Mg<sub>2</sub>Ga<sub>2</sub>Se<sub>5</sub> (P-3m1) by r2SCAN+rVV10 => modulus of elasticity in shear 23 GPa, modulus of elasticity in tension 57 GPa
Ge(CO<sub>3</sub>)<sub>2</sub> (Pa-3) by r²SCAN => modulus of elasticity in shear 35.2 GPa, modulus of elasticity in tension 95 GPa